DFT results

tetragonal RhCaSb2 (100) surface (space group P4/nmm, no. 129), 4.3 Å film; r²SCAN; vacuum work function: 4.52 eV
cubic AlCuRhSc (110) surface (space group F-43m, no. 216), 6.5 Å film; SG4; vacuum work function: 3.94 eV
TaRh3 (space group P63/mmc), (0001) surface, 11.0 Å film; HSE06; vacuum work function: 4.74 eV
trigonal Al5Ag (10-10) surface (space group P-3m1, no. 164), 7.4 Å film; HSE06; vacuum work function: 4.33 eV
tetragonal Zn2AuLa3 (110) surface (space group P4/mmm, no. 123), 10.5 Å film; HSE06; vacuum work function: 2.92 eV
tetragonal Cu5AgPt4 (101) surface (space group P4/mmm, no. 123), 8.1 Å film; optPBE-vdW; vacuum work function: 5.03 eV
tetragonal Sc5GeS4 (001) surface (space group I4/m, no. 87), 10.4 Å film; r2SCAN-L; vacuum work function: 3.03 eV
Zr4AgZn (space group P4/mmm), (110) surface, 6.9 Å film; HSE06; vacuum work function: 4.02 eV
orthorhombic Sc3Se2S (100) surface (space group Immm, no. 71), 5.6 Å film; N12; vacuum work function: 2.77 eV
tetragonal CuPd2Sc (100) surface (space group I4/mmm, no. 139), 10.1 Å film; LDA; vacuum work function: 3.99 eV
silver tetrachloroaurate (AgAuCl4), Mg dopant on an Ag site in a sheet, 1 in 6; HSE06; vacuum work function: 5.88 eV
nickel germanide (NiGe), thin (10-10)-oriented layer, about 10 Å thick, with Pd for the outermost Ni; MGGAC; vacuum work function: 4.76 eV
AgSeO3, neutral Se monovacancy in a sheet, 20-atom cell; TM (remark: doubtful); vacuum work function: 6.16 eV
tetragonal AuCuLaGe2 (100) surface (space group I-4m2, no. 119), 8.5 Å film; r²SCAN; vacuum work function: 3.95 eV
orthorhombic BiSn5Mg6 (001) surface (space group Immm, no. 71), 21.7 Å film; HSE06; vacuum work function: 3.86 eV
orthorhombic CuGeNO (110) surface (space group Pmc21, no. 26), 8.4 Å film; r2SCAN+D3(BJ); vacuum work function: 5.45 eV
cubic SnNi2Ti (110) surface (space group Fm-3m, no. 225), 8.5 Å film; WC; vacuum work function: 4.16 eV
tetragonal PbCa (110) surface (space group P4/mmm, no. 123), 15.1 Å film; r2SCAN+SOC; vacuum work function: 2.89 eV
In4Bi (space group C2/m), (010) surface, 7.0 Å film; HSE06 (remark: doubtful); vacuum work function: 4.02 eV
tetragonal Ni5Pd2Fe (100) surface (space group I4/mmm, no. 139), 3.6 Å film; HSE06; vacuum work function: 4.54 eV
tetragonal YGeS (101) surface (space group P4/nmm, no. 129), 13.7 Å film; LDA; vacuum work function: 4.31 eV
tetragonal NbCoGe2 (100) surface (space group P4/nmm, no. 129), 9.2 Å film; r²SCAN; vacuum work function: 4.53 eV
anti-B-sesquioxide-type magnesium nitride (001) surface, 10.6 Å film; r2SCAN+rVV10; vacuum work function: 3.64 eV
monoclinic Nb2S (100) surface (space group C2/m, no. 12), 20.4 Å film; HSE06; vacuum work function: 3.93 eV
monoclinic ReMo2WSe8 (space group Pm, no. 6), atomically thin sheet, 1 layer; TM; vacuum work function: 3.81 eV
orthorhombic Ni3CoFe (001) surface (space group Cmcm, no. 63), 3.5 Å film; HSE06 (remark: doubtful: the run may have ended in a false, metastable or unconverged electronic or spin state); vacuum work function: 4.48 eV
orthorhombic Ir2Si (100) surface (space group Pnma, no. 62), 13.1 Å film; LDA; vacuum work function: 5.22 eV
Zr3VTe8 (space group R-3m), sheet, 1 layer; r²SCAN; vacuum work function: 5.28 eV
PtNi2Al3 (space group P-3m1), (10-10) surface, 10.8 Å film; GGA-PBEsol; vacuum work function: 4.64 eV
Ga2InAu4, thin (10-11)-oriented layer, about 11 Å thick (on the ordered crystal's own axes), with Si for the outermost Ga; GGA-PBEsol; vacuum work function: 4.58 eV
CdCl2-type cobalt chloride (space group R-3m, no. 166), atomically thin sheet, 1 layer; LDA; vacuum work function: 6.08 eV
orthorhombic AgYMg4 (001) surface (space group Pmma, no. 51), 7.6 Å film; LDA; vacuum work function: 2.91 eV